{"compound": "Sc₂Pt₄AlSi", "space_group": "Amm2", "system": "(0 1 0) facet, 8.8 Å thick layer", "method": "optB88-vdW", "WF [eV]": 4.01}
{"compound": "Cd₂GeAs₄", "space_group": "Pnma", "system": "In at the Cd position (InCd), substitution level 1/8", "method": "HSE06 hybrid DFT", "calculated largest gap near EF [eV]": 0.588, "calculated E_LUMO − E_HOMO [eV]": 0.000}
{"compound": "BaSrCa₂Pt", "space_group": "P4/mmm", "system": "neutral B at an interstitial site (Bᵢ), 30-site supercell, all Δμ = 0 relative to the elemental phases", "method": "MACE-MPA-0 (machine-learned potential)", "formation energy E_f [eV]": 1.29}
{"compound": "TiRh₆Al₅", "space_group": "Cmmm", "system": "neutral missing Al atom (VAl) (site 1 of 3), 36-atom simulation cell", "method": "GGA-PBEsol", "density of states N(E) averaged over approximately EF ± 0.4 eV [states/eV per atom]": 0.317}
{"compound": "NaLi₅O₆", "space_group": "R32", "method": "r2SCAN meta-GGA", "remark": "doubtful: the cell and its end members may not have kept one structure", "mixing energy relative to LiO and NaO in the P-6m2 structure [meV atom⁻¹]": 57.87}
{"compound": "HfGeO₄", "space_group": "P4/nbm", "system": "Ti at the Hf position (TiHf), substitution level 1/8", "method": "DSH", "calculated largest gap near EF [eV]": 5.268, "calculated E_LUMO − E_HOMO [eV]": 5.268}
{"compound": "Ti₆Ir₅", "space_group": "Cmmm", "method": "GGA-PBEsol", "volume [Å³/atom]": 15.4}
{"compound": "MnFePd₂Ni₄", "space_group": "Pmm2", "system": "Cd at the Pd position (CdPd) (next to 2 Fe, 2 Mn, 6 Ni and 2 Pd), substitution level 1/8", "method": "r2SCAN meta-GGA", "density of states N(E) averaged over approximately EF ± 0.4 eV [states/eV per atom]": 0.537, "spin polarization near EF [%]": -47.66, "cell spin magnetic moment [μB]": 41.49, "largest on-site spin moment [μB]": 3.805}
{"compound": "CdHg₂Se₃", "space_group": "Cc", "method": "r2SCAN meta-GGA", "volume [Å³/atom]": 29.3}
{"compound": "orthorhombic BeSiN2", "space_group": "Pna21", "method": "r2SCAN meta-GGA", "calculated largest gap near EF [eV]": 5.802, "calculated E_LUMO − E_HOMO [eV]": 5.802}
{"compound": "V₆AuSi", "space_group": "Pm-3", "system": "neutral Si antisite on the Au site (Si_Au), 32-atom simulation cell", "method": "r2SCAN+D3(BJ)", "density of states N(E) averaged over approximately EF ± 0.4 eV [states/eV per atom]": 1.063, "spin polarization near EF [%]": -0.08, "cell spin magnetic moment [μB]": 8.174, "largest on-site spin moment [μB]": 0.417}
{"compound": "Ti₂Ni₂Ag", "space_group": "P4/mbm", "method": "DFT-LDA", "density of states N(E) averaged over approximately EF ± 0.4 eV [states/eV per atom]": 0.901}